Computed values

compound & space group & system & functional & remark & result & experiment \\
\hline
Cr$_3$Na$_3$GeO$_8$ & #10 & -1% uniaxial strain along [010] & PBEsol & - & harmonic mean of the directional hole effective masses 3.094 m_e; largest on-site spin moment 2.722 μB; strain energy 1.036 meV atom⁻¹; longitudinal stress in uniaxial tension (+) or compression (−) -2.861 GPa & - \\
NaLiI2O6 & Pc & - & PBE+rVV10L & doubtful: it includes the strain energy of another functional's geometry & ΔH$_f$ -1.04 eV atom⁻¹ & - \\
NbTaTiC$_3$ & #107 & +0.8% biaxial strain in the (001) plane & LDA & - & density of states within about 0.2 eV of the Fermi energy 0.326 states/eV per atom; strain energy 3.133 meV atom⁻¹; ⟨σ$_∥$⟩ (tension positive) 6.034 GPa & - \\
NbWS4 & P-6m2 & -1% uniaxial strain along [11-20] & PBE+D3(BJ) & - & lattice parameter a 3.222 angstrom; cell parameter along the c axis 12.00 angstrom; theoretical density 6.270 g cm⁻³; mean nearest-neighbour (NN) spacing 2.430 angstrom; smallest first-neighbour distance of niobium 2.445 angstrom; longest Nb bond length in the first coordination shell 2.450 angstrom & - \\
Zn2SeTe & R3m & - & PBE & - & lattice parameter a 4.213 angstrom; cell parameter along the c axis 20.61 angstrom; theoretical density 5.304 g cm⁻³; mean nearest-neighbour (NN) spacing 2.531 angstrom & - \\
ordered Na$_{0.5}$K$_{0.5}$Cl$_{0.5}$I$_{0.5}$ & #160 & at 2 GPa & r2SCAN & - & theoretical energy gap 4.21 eV & - \\
ordered Ge$_{0.25}$Si$_{0.75}$O$_2$ & #65 & +1.6% biaxial strain in the (001) plane & PBEsol & - & lattice parameter a 6.082 angstrom; unit-cell edge length b 6.130 angstrom; cell parameter along the c axis 5.429 angstrom; theoretical density 4.674 g cm⁻³; mean nearest-neighbour (NN) spacing 1.780 angstrom; smallest first-neighbour distance of silicon 1.763 angstrom & - \\
In$_2$O$_3$ & #164 & - & PBEsol & - & electron effective mass m* 0.11 m_e & In2O3 (Ia-3): electron mass = 0.3 m_e (crystalline) \\
Ti2MoNbRu4 & Pmmm & -2.4% biaxial strain in the (100) plane & PBE & - & lattice parameter a 3.113 angstrom; unit-cell edge length b 5.923 angstrom; cell parameter along the c axis 6.347 angstrom; theoretical density 9.772 g cm⁻³; mean nearest-neighbour (NN) spacing 2.641 angstrom; smallest first-neighbour distance of niobium 2.735 angstrom & - \\
KMnPO4 & P-1 & - & PBE+U & - & magnetic moment 0.00 μB per atom & - \\
VCrBa$_2$S$_6$ & #164 & - & WC & doubtful: it includes the strain energy of another functional's geometry & ΔH$_f$ -1.53 eV atom⁻¹ & - \\
SnCs$_2$Cl$_3$I$_3$ & #160 & - & PBEsol & - & ΔH$_f$ -1.36 eV atom⁻¹ & - \\
PtHfSe$_4$ & #164 & - & LDA & - & ΔH$_f$ -0.86 eV atom⁻¹ & - \\
Hg2Cd2O3Te & P4/mmm & - & PBE & - & theoretical energy gap 0.00 eV & - \\
ordered Mo$_{0.75}$W$_{0.25}$S$_2$ & #44 & +1.5% uniaxial strain along [001], other dimensions held & PBE+D3(BJ) & - & harmonic mean of the directional hole effective masses 0.674 m_e; strain energy 2.591 meV atom⁻¹; longitudinal stress in uniaxial tension (+) or compression (−) 3.381 GPa & - \\
VZrHf$_2$Si$_4$ & #47 & at 12 GPa & r2SCAN & - & average volume per atom 15.2 Å³/atom & - \\
ordered Ga$_{0.25}$Al$_{0.75}$P$_{0.25}$Sb$_{0.25}$As$_{0.5}$ & #38 & - & HSE06@PBE & - & theoretical smallest valence-to-conduction band gap at the same k-point 1.356 eV & - \\
NbPBr & P-6m2 & - & PBE+D3(BJ) & - & theoretical density 5.834 g cm⁻³; mean nearest-neighbour (NN) spacing 2.583 angstrom; lattice parameter a 3.264 angstrom; cell parameter along the c axis 12.57 angstrom; mean bond length between the Nb site and its 6 nearest neighbours 2.583 angstrom & - \\
ordered Hf$_{0.5}$Zr$_{0.5}$TiN & #4 & -3.6% biaxial strain in the (010) plane & PBE & - & average volume per atom 13.8 Å³/atom & - \\
Si2GeSn & P-6m2 & +1.2% biaxial strain in the (0001) plane & PBEsol & - & density of states within about 0.2 eV of the Fermi energy 0.134 states/eV per atom; strain energy 3.181 meV atom⁻¹; ⟨σ$_∥$⟩ (tension positive) 1.812 GPa & - \\
AsI$_3$ & #148 & +2% uniaxial strain along [1-100], other dimensions held & r2SCAN+D3(BJ) & doubtful & harmonic mean of the directional hole effective masses 1.521 m_e & - \\
FeGe$_2$ & #69 & +1% biaxial strain in the (110) plane & PBEsol & - & lattice parameter a 4.932 angstrom; unit-cell edge length b 8.187 angstrom; cell parameter along the c axis 8.330 angstrom; theoretical density 7.944 g cm⁻³; mean nearest-neighbour (NN) spacing 2.506 angstrom; smallest first-neighbour distance of iron 2.466 angstrom & unstrained FeGe2 (tetragonal, I4/mcm): density = 7.7 g/cm³ \\
Ta$_6$CP$_5$ & #10 & - & SCAN & - & density of states within about 0.4 eV of the Fermi energy 0.504 states/eV per atom & - \\
Mo$_2$Nb$_2$O$_{11}$ & #166 & on the lattice of V2Mo2O11 & LDA+U & - & electron effective mass m* 0.58 m_e & - \\
ordered Cd$_{0.2}$Hg$_{0.4}$Zn$_{0.4}$Te & #44 & - & Stillinger-Weber (force field) & - & compression modulus 47 GPa & - \\
ordered In$_{0.2}$Ga$_{0.4}$Al$_{0.4}$Sb & #44 & at 6 GPa & PBEsol & - & longest Al bond length in the first coordination shell 2.593 angstrom; relative volume change -9.075 % & - \\
PtTaS$_4$ & #10 & - & r2SCAN+rVV10 & - & density of states within about 0.2 eV of the Fermi energy 0.544 states/eV per atom & - \\
LiScTe4 & P21/c & +0.75% shear strain between [010] and [001] & PBEsol & - & theoretical energy gap 0.00 eV & - \\
SnCuAg$_2$ & #6 & - & MACE-MPA-0 (machine-learned potential) & - & polycrystalline shear modulus in the Voigt-Reuss-Hill approximation 18.90 GPa; aggregate Young's modulus Y (VRH) 52.29 GPa & - \\
AlIn$_2$As$_3$ & #156 & - & PET-OMAD-S+D3(BJ) (machine-learned potential) & - & elastic modulus C$_{44}$ 23.87 GPa; Voigt-Reuss-Hill Poisson ratio ν$_{VRH}$ 0.310; calculated Vickers hardness (empirical relation) 4.133 GPa; longitudinal sound speed in the polycrystalline material 4.371 km s⁻¹; polycrystalline shear wave velocity 2.293 km s⁻¹; Debye temperature derived from elastic moduli 259.1 K & - \\
Mo$_8$N$_5$ & #65 & - & PET-OMat-S (machine-learned potential) & - & ΔH$_f$ -0.33 eV atom⁻¹ & - \\
ordered Cd$_{0.5}$Hg$_{0.5}$I$_2$ & #115 & - & LDA & - & harmonic mean of the directional hole effective masses 0.498 m_e & - \\